Calculated properties

Ti-doped ZnO (P63mc, 6.25% of Zn sites substituted, 2.6×10²¹ cm⁻³), periodic array of neutral dopants, at the undoped r2SCAN lattice, site symmetry m, no spin-orbit coupling; HSE06 on r2SCAN geometries (remark: not checked against measurements; another form is close in energy, and other methods may prefer it); second-lowest majority-spin Ti d conduction-band level, mean energy above the VBM: 5.19 eV; lower band edge of the next-to-lowest majority-spin Ti d level inside the conduction band, above E_V: 5.12 eV; highest energy of the second majority-spin Ti d-like level from the bottom in the conduction band above the top of the valence band: 5.24 eV; occupation of the second-lowest majority-spin Ti d level in the CB: 0.0 %; share on Ti of the second-lowest majority-spin Ti d level in the conduction band: 83 %
α-phase Ga₂O₃ (space group R-3c) with 3.12% of the Ga atoms replaced by Ti (1.3×10²¹ cm⁻³), periodic array of neutral dopants, at the undoped r2SCAN lattice, site symmetry 1, no spin-orbit coupling; TASK on r2SCAN geometries (remark: not checked against measurements; another form is close in energy, and other methods may prefer it); second-lowest majority-spin Ti d conduction-band level, mean energy above the VBM: 7.39 eV; lower band edge of the next-to-lowest majority-spin Ti d level inside the conduction band, above E_V: 7.04 eV; highest energy of the second majority-spin Ti d-like level from the bottom in the conduction band above the top of the valence band: 7.82 eV; occupation of the second-lowest majority-spin Ti d level in the CB: 0.0 %; share on Ti of the second-lowest majority-spin Ti d level in the conduction band: 53 %